Task: estimate the r²SCAN result for the (100) surface of Co3Si (I4/mmm) (7.1 Å film) (remark: doubtful: it includes the strain energy of another functional's geometry).
Answer: γ$_{surf}$ 2.2 J m⁻²

Task: estimate the HSE06 result for the (11$\bar{2}$0) surface plane of ordered InP$_{0.5}$As$_{0.25}$Sb$_{0.25}$ (P3m1, No. 156) (8.6 Å thick).
Answer: valence band maximum below the vacuum level 5.4 eV

Q: What does TM give for MgS$_{2}$ (Pa$\bar{3}$, No. 205) (remark: doubtful: it includes the strain energy of another functional's geometry)?
A: The heat of formation is -1.1 eV/atom.

Task: estimate the HISS result for boron on the carbon site in Ge$_{5}$Si$_{2}$C (Cmm2, No. 35) (1 out of 4) (remark: doubtful).
Answer: DOS within ~0.4 eV of E$_{F}$ 0.176 states/eV per atom

Q: What does PET-OMat-S (machine-learned potential) give for the (110) surface plane of MgHfZn$_{2}$ (Fm$\bar{3}$m, No. 225) (6.9 Å thick)?
A: The γ$_{surf}$ is 1.1 J m⁻².

Q: What does HSE06 give for the (110) surface plane of Hf$_{3}$Zr$_{2}$N$_{4}$ (C2/m, No. 12) (12.1 Å thick)?
A: The calculated band gap is 0.0 eV.

Task: estimate the optB88-vdW result for indium on the magnesium site in SrMg$_{2}$PtGe (I4mm, No. 107) (1 out of 10).
Answer: DOS within ~0.4 eV of E$_{F}$ 0.431 states/eV per atom

Task: estimate the TM result for τ-manganese aluminum (P4/mmm, No. 123).
Answer: DOS within ~0.4 eV of E$_{F}$ 0.561 states/eV per atom, electron spin polarization in an energy window around E$_{F}$ -38.02 % and maximum atom-resolved spin moment 2.482 Bohr magnetons
In the lab, MnAl (τ, P4/mmm) shows an ordered moment of 1.94 μB (for Mn).

Task: estimate the LDA result for PdTl$_{2}$F$_{6}$ (P$\bar{3}$m1, No. 164).
Answer: elastic stiffness constant C$_{13}$ 32.93 GPa, elastic stiffness constant C$_{33}$ 54.86 GPa, elastic stiffness constant C$_{44}$ 18.85 GPa, Poisson's ratio (Voigt–Reuss–Hill average) 0.327, longitudinal wave velocity of the polycrystalline aggregate 2.929 km/s and transverse acoustic velocity v$_{T}$ in polycrystalline form 1.486 km/s

Q: What does r2SCAN+rVV10 give for the (100) surface plane of Nb$_{2}$Co$_{2}$In (P4/mbm, No. 127) (3.5 Å thick)?
A: The total magnetic moment per atom is 0.7 μB/atom.

Q: What does HSE12 give for Hf$_{2}$Nb$_{16}$C$_{15}$ (P1, No. 1) (short dopant–dopant distance)?
A: The DOS within ~0.4 eV of E$_{F}$ is 0.240 states/eV per atom.

Q: What does HSE06 give for tungsten on the chromium site in K$_{2}$MgH$_{4}$Cr$_{2}$O$_{10}$ (P$\bar{1}$, No. 2) (1 out of 6)?
A: The substitution energy is -2.6 eV.